Compound  Symmetry  Case  Method  Remark  Result
BSG oxide with a 4:15 B-to-Si atomic ratio (simulation cell Si30B8O72)  -  one N2 molecule, at one cell's bottleneck, in a ring of 6 Si, 2 B and 8 O atoms, centred 1.99 Å from the nearest atom of the undisturbed glass, closest contact N to O 2.64 Å  r²SCAN+rVV10  not checked against measurements; the glass is a bond-switching model  percolation barrier for permeation through the glass, measured from the free gas 0.70 eV; diffusion barrier (highest point on the lowest-barrier path through the glass, relative to the lowest-energy site) 1.00 eV; zero-point energy correction to the permeation barrier 0.04 eV
zirconium mononitride (ZrN)  Fm-3m, cubic  fully relaxed (111)[-1-12] shear deformation  r2SCAN meta-GGA  past the first instability in r2SCAN  shear stress based on instantaneous area at a shear strain γ of 21% 26.2 GPa; shear stress based on instantaneous area at a shear strain γ of 22.8% 26.4 GPa; shear stress based on instantaneous area at a shear strain γ of 24.5% 26.3 GPa; shear stress based on instantaneous area at a shear strain γ of 26.2% 25.7 GPa; shear stress based on instantaneous area at a shear strain γ of 28% 25.0 GPa
MoH2Cp2 adsorbed on Mo(321) precovered with 1.8 (Cp) per nm²  -  1.67 nm² cell  rev-vdW-DF2  an adsorbate's ring lies on the surface, and has nearly left its metal; an adsorbed state may be short-lived; it may split as it lands  net adsorbate charge (Bader partitioning of the electron density) -1.69 e; ΔWF on adsorption -0.32 eV; highest unscaled harmonic adsorbate frequency ω_max 3163 cm^-1
monoclinic hafnium dioxide  P21/c, monoclinic  substitutional Zr on the Hf site paired with substitutional Zr on the Hf site, charge -1, spin 1/2, about C1 symmetry, nucleus: Hf with 7 O at 2.03 to 2.25 Å, 3.35 Å from the atom with the most spin  DD-PBE0 on HSE06 geometries  -  atomic spin population (Voronoi partitioning) 0.033 electrons
titanium monosilicide (TiSi)  Pnma, orthorhombic  I at a vacancy trap on the Si sublattice, I neighboring 7 Ti and 3 Si, vacancy creation included, reference states: I2(g) for added I, elemental silicon for removed Si  PBEsol on rescaled r²SCAN geometries  not checked against measurements  solution energy E_sol excluding zero-point energy 3.88 eV; solution energy including r2SCAN zero-point energy 3.90 eV
amorphous In-Ga-Zn oxide (In:Ga:Zn = 3:2:1)  -  In atom (bonded to 6 O; 3.16 Å from the defect) at interstitial H (charge -1; as H on metal; nearest metals In at 1.8 Å, In at 2.2 Å, Zn at 2.8 Å, In at 3.2 Å and Ga at 3.4 Å)  HSE06 on r²SCAN geometries  such values missed their lab check, which had only other elements; a learned potential made the glass; usually not the lowest form at this charge  ¹¹⁵In nuclear quadrupole coupling constant (C_Q) 164 MHz
Ge4SeS3  P-1  Ir on Ge's site, an ordered alloy, on the 2i site with 2 S + 1 Se neighbours at a mean 2.48 Å  G0W0@r²SCAN + r²SCAN+rVV10 relaxation energies  spin-orbit coupling matters here, and is left out; less sure for a partly filled d or f shell; a charge may not be stable; not converged with the cell's size; not checked against measurements  (0/+) donor level above the valence band 0.72 eV; acceptor ionization energy (−/0) 0.81 eV; (2−/−) double acceptor level above the valence band 1.29 eV; (3−/2−) triple acceptor level above the valence band 1.33 eV
a shorted capacitor of wurtzite ZnO (0001) between O-ended IrO2(101) electrodes  -  8 cation planes thick, rutile IrO2 strained to fit the film, abrupt single-domain model  PBEsol with a finer k-mesh on r²SCAN+rVV10 geometries  the same calculation in r2SCAN+rVV10 missed its lab check; sensitive to spin; a band edge is near the Fermi level in r2SCAN+rVV10, so carriers may spill into the film; includes any change in the interface's bonding  Δφ_Bn on switching P from pointing toward the electrode to pointing away from it 0.59 eV
polar orthorhombic (Pca21) Hf0.5Zr0.5O2 with Ca on 6.25% of the cation sites and compensating vacancies on 3.12% of the O sites  -  (001) film at +2% biaxial strain, one quasi-random Hf15Zr15Ca2O62 cell, lowest unconstrained path found for polarization reversal in 32 formula units  HSE06 on r²SCAN+rVV10 geometries  -  computed bandgap (at the transition state) 5.10 eV
BAs:Si (F-43m, [Si] = 1.1×10²¹ cm⁻³, 3.12% of the As sublattice)  -  periodic neutral impurities, r2SCAN lattice of the undoped host, spin-orbit coupling neglected  TASK on r²SCAN geometries  the same calculation in HSE06 missed its lab check  hole optical mass 0.316 mₑ; unscreened Drude plasma energy 2.23 eV
Re substituted at the Ta position in non-crystalline Ni50Ta50  -  sample mean, one value per site  RPBE on r²SCAN geometries  not checked against measurements; a learned potential made the glass; only 2 sites gave a value; sites were chosen for an easy hop of the host's atom  defect-pair binding energy with a neighbouring V_Ta (positive: attractive, negative: repulsive) -0.50 eV; barrier to jump into a neighbouring Ta vacancy 0.83 eV
O vacancy with added NH near the a-La2O3/a-SiO2 interface  -  0.5 Å from interface 1 on the amorphous La2O3 side  HSE06 hybrid DFT  one site in one model; the passivant doesn't stay bonded at the defect; its depth differs with its charge  net spin magnetic moment in charge state -2 0.00 μ_B